Y2Rh4IrB4 (space group Fmmm), 193Ir Mössbauer spectrum / DFT (r2SCAN) / quadrupole splitting (Ir) 3.10 mm/s / field gradient Vzz (Ir) 19.1 ×10²¹ V/m² / field gradient's asymmetry (Ir) 0.59
F6IrLa (space group P-31c, trigonal), Ir-193 Moessbauer spectrometry / DFT (r2SCAN) / quadrupole splitting (Ir) 0.29 mm/s / field gradient Vzz (Ir) 1.86 ×10²¹ V/m² / field gradient's asymmetry (Ir) 0.00
AuPd3Te6 (space group R3, rhombohedral), Au-197 Moessbauer spectrometry / r2SCAN+rVV10 / quadrupole splitting (Au) 0.42 mm/s / field gradient Vzz (Au) 3.95 ×10²¹ V/m² / field gradient's asymmetry (Au) 0.00
Au2Cu2Pd3 (space group C2/m, monoclinic), Au-197 Moessbauer spectrometry / DFT (r2SCAN) / quadrupole splitting (Au) -0.26 mm/s / field gradient Vzz (Au) -2.46 ×10²¹ V/m² / field gradient's asymmetry (Au) 0.29
CuIrSc2 (space group P4/mmm, tetragonal), Ir-193 Moessbauer spectrometry / DFT (r2SCAN) / quadrupole splitting (Ir) 0.48 mm/s / field gradient Vzz (Ir) 3.14 ×10²¹ V/m² / field gradient's asymmetry (Ir) 0.00
As3AuLa2Ni4 (space group P-4m2, tetragonal), Au-197 Moessbauer spectrometry / DFT (r2SCAN) / quadrupole splitting (Au) 1.34 mm/s / field gradient Vzz (Au) 12.6 ×10²¹ V/m² / field gradient's asymmetry (Au) 0.00
Au2InSrZn2 (space group P-3m1, trigonal), Au-197 Moessbauer spectrometry / DFT (r2SCAN) / quadrupole splitting (Au) 1.66 mm/s / field gradient Vzz (Au) 15.7 ×10²¹ V/m² / field gradient's asymmetry (Au) 0.00
AsIrS4 (space group C2/m, monoclinic), Ir-193 Moessbauer spectrometry / r2SCAN+rVV10 / quadrupole splitting (Ir) 1.55 mm/s / field gradient Vzz (Ir) 9.22 ×10²¹ V/m² / field gradient's asymmetry (Ir) 0.74
Au2TiZn6 (space group C2/m, monoclinic), Au-197 Moessbauer spectrometry / DFT (r2SCAN) / quadrupole splitting (Au) 1.87 mm/s / field gradient Vzz (Au) 17.5 ×10²¹ V/m² / field gradient's asymmetry (Au) 0.19
InIrMg2 (space group P63/mmc, hexagonal), Ir-193 Moessbauer spectrometry / DFT (r2SCAN) / quadrupole splitting (Ir) 1.09 mm/s / field gradient Vzz (Ir) 7.05 ×10²¹ V/m² / field gradient's asymmetry (Ir) 0.00
Ba8Ag2AuN (space group P2/m), 197Au Mössbauer spectrum / DFT (r2SCAN) / quadrupole splitting (Au) 0.94 mm/s / field gradient Vzz (Au) 8.51 ×10²¹ V/m² / field gradient's asymmetry (Au) 0.50
Hf2Ir6B (space group Fm-3m), 193Ir Mössbauer spectrum / DFT (r2SCAN) / quadrupole splitting (Ir) -0.59 mm/s / field gradient Vzz (Ir) -3.81 ×10²¹ V/m² / field gradient's asymmetry (Ir) 0.00